Calculated properties

- AuInS2, sheet: DFT-PBE mean nearest-neighbour distance 2.478 Å, distance between the outermost atomic planes 3.551 Å, lattice parameter along the a axis 4.164 Å, average distance from the S site to the atoms in its nearest-neighbour shell 2.498 Å
- ordered Sn0.25Si0.75 (P-4m2): PBE0 calculated VBM–CBM gap 1.44 eV
- monoclinic KO3Cl (P21/m): DFT-PBEsol formation energy per atom -0.85 eV atom⁻¹; vs expt.: formation enthalpy -93.5 kcal/mol (monoclinic, 298 K)
- ordered ZrS0.5Se1.5 (P3m1): MACE-MPA-0+D3(BJ) (machine-learned potential) C44 8.81 GPa
- In6PAs4Sb (R3), -0.5% uniaxial strain along [1-100]: DFT-PBE lattice parameter along the a axis 7.577 Å, lattice constant c 21.65 Å, density 5.263 g/cc, mean nearest-neighbour distance 2.655 Å, shortest As nearest-neighbour distance 2.674 Å, maximum first-shell As–neighbour separation r_max 2.702 Å
- α-HScO2: DFT-r2SCAN average volume per atom 9.9 Å³/atom
- Co6TiSiGe5 (P6mm), at 10 GPa: DFT-PBEsol lattice parameter along the a axis 4.848 Å, lattice constant c 7.553 Å, density 8.562 g/cc, mean nearest-neighbour distance 2.381 Å, shortest Co nearest-neighbour distance 2.343 Å, maximum first-shell Co–neighbour separation r_max 2.523 Å
- ScNi6C2Te2 (Pm): DFT (LDA) average DOS within approximately ±0.4 eV of the Fermi level 0.568 states/eV per atom